Simulation summary

At the DFT (r2SCAN) level, In$_{7}$Pt$_{2}$Zr [No. 139] shows a principal EFG component V$_{zz}$ at the Pt site of 1.22 ×10²¹ V/m² and an EFG asymmetry parameter η at the Pt site of 0.00.

According to DFT (r2SCAN), Al$_{4}$Co$_{3}$Pt [No. 123] has a principal EFG component V$_{zz}$ at the Pt site of -0.18 ×10²¹ V/m², an EFG asymmetry parameter η at the Pt site of 0.00 and an EFG asymmetry parameter η at the Al site of 0.11.

At the r²SCAN+rVV10 level, Br$_{6}$LiNaOs [No. 163] shows a principal EFG component V$_{zz}$ at the Os site of 35.4 ×10²¹ V/m², an EFG asymmetry parameter η at the Os site of 0.07, an Os NQCC (absolute value) of 737 MHz and a maximum osmium nuclear quadrupole resonance (NQR) frequency of 369 MHz.

At the DFT (r2SCAN) level, AuCaLaRh [No. 38] shows a principal EFG component V$_{zz}$ at the La site of 2.13 ×10²¹ V/m² and an EFG asymmetry parameter η at the La site of 0.05.

According to DFT (r2SCAN), GdAuAl4Ge2 [R-3m] has a principal EFG component V$_{zz}$ at the Au site of 7.05 ×10²¹ V/m² and an EFG asymmetry parameter η at the Au site of 0.00.

At the DFT (r2SCAN) level, SmPtSn [Pnma] shows a principal EFG component V$_{zz}$ at the Pt site of 9.83 ×10²¹ V/m² and an EFG asymmetry parameter η at the Pt site of 0.56.

At the r²SCAN+rVV10 level, BaPdAuBi2 [P21/m] shows a principal EFG component V$_{zz}$ at the Au site of -6.58 ×10²¹ V/m², an EFG asymmetry parameter η at the Au site of 0.27, an Au NQCC (absolute value) of 87.0 MHz and a maximum gold nuclear quadrupole resonance (NQR) frequency of 44.0 MHz.

At the DFT (r2SCAN) level, Ba12Zn5In [Immm] shows a principal EFG component V$_{zz}$ at the In site of 4.56 ×10²¹ V/m², an EFG asymmetry parameter η at the In site of 0.19, an In NQCC (absolute value) of 85.1 MHz and a maximum indium nuclear quadrupole resonance (NQR) frequency of 14.1 MHz.

At the DFT (r2SCAN) level, HfPd12Au6 [R-3] shows a principal EFG component V$_{zz}$ at the Hf site of -2.71 ×10²¹ V/m², a Hf NQCC (absolute value) of 220 MHz, a maximum hafnium nuclear quadrupole resonance (NQR) frequency of 47.2 MHz, a principal EFG component V$_{zz}$ at the Au site of -1.59 ×10²¹ V/m² and an EFG asymmetry parameter η at the Au site of 0.91.

At the DFT (r2SCAN) level, IrTm$_{3}$ [No. 62] shows a principal EFG component V$_{zz}$ at the Ir site of 19.3 ×10²¹ V/m², an EFG asymmetry parameter η at the Ir site of 0.21, an Ir NQCC (absolute value) of 380 MHz and a maximum iridium nuclear quadrupole resonance (NQR) frequency of 192 MHz.

At the r²SCAN+rVV10 level, Ni$_{2}$PtTe$_{6}$ [No. 12] shows a principal EFG component V$_{zz}$ at the Pt site of 7.50 ×10²¹ V/m² and an EFG asymmetry parameter η at the Pt site of 0.43.

According to r²SCAN+rVV10, AuLiPbSe$_{2}$ [No. 13] has a principal EFG component V$_{zz}$ at the Au site of -48.9 ×10²¹ V/m², an EFG asymmetry parameter η at the Au site of 0.06, an Au NQCC (absolute value) of 647 MHz and a maximum gold nuclear quadrupole resonance (NQR) frequency of 324 MHz.

At the DFT (r2SCAN) level, HfIr$_{2}$Sn [No. 194] shows a principal EFG component V$_{zz}$ at the Ir site of -24.8 ×10²¹ V/m² and an EFG asymmetry parameter η at the Ir site of 0.00.

According to DFT (r2SCAN), Al$_{3}$AuPt$_{2}$Zr$_{3}$ [No. 189] has a principal EFG component V$_{zz}$ at the Au site of -8.89 ×10²¹ V/m², an EFG asymmetry parameter η at the Au site of 0.00, an Au NQCC (absolute value) of 118 MHz and a maximum gold nuclear quadrupole resonance (NQR) frequency of 58.8 MHz.

According to DFT (r2SCAN), CuAu3 [Pm-3m] has a principal EFG component V$_{zz}$ at the Au site of -5.63 ×10²¹ V/m², an EFG asymmetry parameter η at the Au site of 0.00, an Au NQCC (absolute value) of 74.5 MHz and a maximum gold nuclear quadrupole resonance (NQR) frequency of 37.2 MHz.

At the DFT (r2SCAN) level, Ga$_{8}$Pt$_{2}$Rh [No. 12] shows a principal EFG component V$_{zz}$ at the Pt site of 11.3 ×10²¹ V/m² and an EFG asymmetry parameter η at the Pt site of 0.88.

At the DFT (r2SCAN) level, PtTa$_{2}$Ti [No. 40] shows a principal EFG component V$_{zz}$ at the Pt site of -3.15 ×10²¹ V/m² and an EFG asymmetry parameter η at the Pt site of 0.68.

According to DFT (r2SCAN), Au$_{6}$HfNb$_{2}$ [No. 166] has a principal EFG component V$_{zz}$ at the Hf site of 2.09 ×10²¹ V/m², an EFG asymmetry parameter η at the Hf site of 0.00, a Hf NQCC (absolute value) of 170 MHz, a maximum hafnium nuclear quadrupole resonance (NQR) frequency of 36.5 MHz and a principal EFG component V$_{zz}$ at the Nb site of 0.82 ×10²¹ V/m².

At the r²SCAN+rVV10 level, Hg3SiS2F6 [P-3m1] shows a principal EFG component V$_{zz}$ at the Hg site of -66.9 ×10²¹ V/m², an EFG asymmetry parameter η at the Hg site of 0.29, a Hg NQCC (absolute value) of 626 MHz, a maximum mercury nuclear quadrupole resonance (NQR) frequency of 317 MHz and a principal EFG component V$_{zz}$ at the Si site of 0.21 ×10²¹ V/m².

According to DFT (r2SCAN), GaLa$_{4}$Pt [No. 11] has a principal EFG component V$_{zz}$ at the Pt site of 30.9 ×10²¹ V/m² and an EFG asymmetry parameter η at the Pt site of 0.68.

According to DFT (r2SCAN), Pd6Pt2Au3 [P-1] has a principal EFG component V$_{zz}$ at the Pt site of -4.00 ×10²¹ V/m² and an EFG asymmetry parameter η at the Pt site of 0.15.

According to DFT (r2SCAN), Cu$_{5}$Pt$_{2}$ [No. 12] has a principal EFG component V$_{zz}$ at the Pt site of 6.05 ×10²¹ V/m² and an EFG asymmetry parameter η at the Pt site of 0.16.

According to DFT (r2SCAN), Au$_{2}$Ba$_{2}$Mg [No. 72] has a principal EFG component V$_{zz}$ at the Au site of 20.2 ×10²¹ V/m², an EFG asymmetry parameter η at the Au site of 0.47, an Au NQCC (absolute value) of 268 MHz and a maximum gold nuclear quadrupole resonance (NQR) frequency of 139 MHz.

At the DFT (r2SCAN) level, CrPd$_{12}$Pt$_{3}$ [No. 123] shows a principal EFG component V$_{zz}$ at the Cr site of 0.64 ×10²¹ V/m², a Cr NQCC (absolute value) of 2.32 MHz and a maximum chromium nuclear quadrupole resonance (NQR) frequency of 1.16 MHz.

At the DFT (r2SCAN) level, AsIrP [No. 14] shows a principal EFG component V$_{zz}$ at the Ir site of 20.6 ×10²¹ V/m², an EFG asymmetry parameter η at the Ir site of 0.65, an Ir NQCC (absolute value) of 406 MHz and a maximum iridium nuclear quadrupole resonance (NQR) frequency of 216 MHz.

According to DFT (r2SCAN), Ag$_{4}$La$_{5}$Pt [No. 123] has a principal EFG component V$_{zz}$ at the Pt site of -1.85 ×10²¹ V/m² and an EFG asymmetry parameter η at the Pt site of 0.00.

According to DFT (r2SCAN), Ag$_{2}$La$_{7}$Pt$_{2}$ [No. 44] has a principal EFG component V$_{zz}$ at the Pt site of 25.8 ×10²¹ V/m² and an EFG asymmetry parameter η at the Pt site of 0.25.

At the DFT (r2SCAN) level, Pt$_{2}$Si$_{3}$Y$_{3}$ [No. 63] shows a principal EFG component V$_{zz}$ at the Pt site of 23.8 ×10²¹ V/m² and an EFG asymmetry parameter η at the Pt site of 0.25.

According to r²SCAN+U, CrTiIrO6 [P42nm] has a principal EFG component V$_{zz}$ at the Ir site of 22.8 ×10²¹ V/m², an EFG asymmetry parameter η at the Ir site of 0.02, an Ir NQCC (absolute value) of 451 MHz and a maximum iridium nuclear quadrupole resonance (NQR) frequency of 225 MHz.

According to DFT (r2SCAN), AuCo$_{2}$Pd$_{9}$ [No. 123] has a principal EFG component V$_{zz}$ at the Co site of -2.69 ×10²¹ V/m², an EFG asymmetry parameter η at the Co site of 0.00, a Co NQCC (absolute value) of 27.3 MHz, a maximum cobalt nuclear quadrupole resonance (NQR) frequency of 5.85 MHz, a principal EFG component V$_{zz}$ at the Au site of 2.21 ×10²¹ V/m² and an EFG asymmetry parameter η at the Au site of 0.00.

At the DFT (r2SCAN) level, Ca3Au [P21/m] shows a principal EFG component V$_{zz}$ at the Au site of -10.2 ×10²¹ V/m², an EFG asymmetry parameter η at the Au site of 0.81, an Au NQCC (absolute value) of 135 MHz and a maximum gold nuclear quadrupole resonance (NQR) frequency of 74.7 MHz.

At the DFT (r2SCAN) level, Ca2PtAuAl4 [Amm2] shows a principal EFG component V$_{zz}$ at the Pt site of 11.4 ×10²¹ V/m², an EFG asymmetry parameter η at the Pt site of 0.85, a principal EFG component V$_{zz}$ at the Au site of -9.55 ×10²¹ V/m², an EFG asymmetry parameter η at the Au site of 0.71, an Au NQCC (absolute value) of 126 MHz and a maximum gold nuclear quadrupole resonance (NQR) frequency of 68.2 MHz.